compound & case & theory & remark & result \\
\hline
N_O in amorphous In-Ga-Zn-O (In:Ga:Zn = 1:1:4) & O site originally coordinated by two Zn at 1.90 and 1.91 Å and one In at 2.07 Å & HSE06 & a learned potential made the glass; not checked against measurements, and a related check on crystals missed; a single hole may be bound too weakly; one site in one model; may include the glass's own relaxation; includes a lasting rearrangement of the glass & donor ionization energy (+1/0) 1.23 eV; E(+1/0) - E_VBM 1.18 eV \\
interstitial H in amorphous In-Ga-Zn-O with an In:Ga:Zn atomic ratio of 4:2:3 & N = 168 atoms, sample 5 & HSE06 & a learned potential made the glass; not checked against measurements; the RPA puts such levels lower in energy & E_CBM − ε(+1/-1) for the lowest-energy site at each q (hydride only at q = -1) -1.13 eV \\
V_O in low-density a-InGaZnO4 (4.75 g/cm³) & averaged over 4 O sites, each coordinated by 3 In & HSE06 & a learned potential made the glass; not checked against measurements; the RPA puts such levels lower in energy & CTL (+2/0) depth from the CBM, including any downhill hop at each charge 0.35 eV; (+2/0) level depth below E_C, both charge states fixed at one site 0.61 eV \\
substitutional nitrogen impurity (N_O) in an amorphous oxide of Ga and Zn in the atomic ratio 1:2 & O site with d(O–Ga) = 1.92 Å and d(O–Zn) = 1.96, 1.99, 2.09 Å in the defect-free cell & HSE06 (relaxed in HSE06) & a learned potential made the glass; not checked against measurements, and a related check on crystals missed; the RPA puts such levels lower in energy; one site in one model & E_CBM - E(+1/-1) 1.41 eV \\
substitutional nitrogen impurity (N_O) in an amorphous oxide of In and Ga in the atomic ratio 1:1 & at an O site with original Ga–O bonds of 1.98 and 2.04 Å and In–O bonds of 2.16 and 2.54 Å & r2SCAN & a learned potential made the glass; not checked against measurements, and a related check on crystals missed; a single hole may be bound too weakly; one site in one model & donor ionization energy (+1/0) 0.37 eV; E_CBM - E(0/-1) 0.89 eV; E(+1/0) - E_VBM 1.16 eV; acceptor ionization energy (0/-1) 0.65 eV \\
interstitial O in amorphous In-Ga-Zn-O with an In:Ga:Zn atomic ratio of 10:1:1 & site where the 0 charge state forms a peroxide anion, each O coordinated to two In, at 2.18 and 2.26 Å for one O and 2.16 and 2.22 Å for the other & HISS & a learned potential made the glass; not checked against measurements, and a related check on crystals missed; a single hole may be bound too weakly; one site in one model & E_CBM - E(0/-1) 0.49 eV; E_CBM - E(-1/-2) 1.25 eV; acceptor ionization energy (0/-1) 2.49 eV; E(-1/-2) - E_VBM 1.73 eV \\
N_O in amorphous In-Ga-Zn-O (In:Ga:Zn = 2:1:1) & O site with d(O–Ga) = 1.79 Å, d(O–Zn) = 1.93 Å, d(O–In) = 2.08 Å in the defect-free cell & r2SCAN & a learned potential made the glass; not checked against measurements, and a related check on crystals missed; a single hole may be bound too weakly; one site in one model & donor ionization energy (+1/0) 0.48 eV; E_CBM - E(0/-1) -0.16 eV; E(+1/0) - E_VBM 0.78 eV; acceptor ionization energy (0/-1) 1.42 eV \\
amorphous Ga2O3 with one O atom replaced by Cl & 3-fold O site, pre-defect bonds to Ga of 1.90/1.90/1.98 Å & DD-PBE0 & a learned potential made the glass; not checked against measurements; one site in one model & E_CBM - E(+1/-1) 0.29 eV \\
interstitial H in amorphous In-Ga-Zn-O with an In:Ga:Zn atomic ratio of 5:1:3 & N = 168 atoms, sample 5 & HSE06 (relaxed in HSE06) & a learned potential made the glass; not checked against measurements; the RPA puts such levels lower in energy & E_CBM − ε(+1/-1) for the lowest-energy site at each q (hydride only at q = -1) -1.31 eV; thermodynamic (+1/-1) level measured downwards from the conduction band minimum, with the site optimized separately for each charge state -0.96 eV \\
substitutional nitrogen impurity (N_O) in an amorphous oxide of Ga and Zn in the atomic ratio 2:1 & 3-fold O site, pre-defect bonds to Ga of 1.85/1.90/1.90 Å & r2SCAN & a learned potential made the glass; not checked against measurements, and a related check on crystals missed; the RPA puts such levels lower in energy; one site in one model & E_CBM - E(+1/-1) 1.28 eV \\
interstitial H in amorphous In-Ga-Zn-O with an In:Ga:Zn atomic ratio of 3:1:1 & N = 168 atoms, sample 7 & HSE06 & a learned potential made the glass; not checked against measurements; the RPA puts such levels lower in energy & E_CBM − ε(+1/-1) for the lowest-energy site at each q (hydride only at q = -1) -1.17 eV; thermodynamic (+1/-1) level measured downwards from the conduction band minimum, with the site optimized separately for each charge state -0.81 eV \\
oxygen interstitial defect in a-In-Ga-O, In/Ga = 1/2 & site where the 0 charge state forms a peroxide anion, each O coordinated to two Ga, at 1.88 and 2.12 Å for one O and 2.00 and 2.01 Å for the other & HISS & a learned potential made the glass; not checked against measurements, and a related check on crystals missed; a single hole may be bound too weakly; one site in one model; includes a lasting rearrangement of the glass & E_CBM - E(0/-1) 1.89 eV; E_CBM - E(-1/-2) 1.99 eV; acceptor ionization energy (0/-1) 2.12 eV; E(-1/-2) - E_VBM 2.02 eV \\